First-principles data

| Crystal | Symmetry | Case | Method | Remark | Ionization potential (IP) [eV] |
|---|---|---|---|---|---|
| (010)-oriented orthorhombic ordered AgGe0.5Si0.5S2 surface | #31 | t_film = 12.8 Å | PBEsol | - | 5.42 |
| (100)-oriented tetragonal TaNa2CsS4 surface | #121 | t_film = 10.8 Å | r²SCAN | - | 6.03 |
| monoclinic InSb3STe5 | #8 | two-dimensional (2D) nanosheet, 2-layer slab | HISS | doubtful | 5.51 |
| PtSSe | P-3m1 | sheet, 3 layers | rev-vdW-DF2 | doubtful | 4.98 |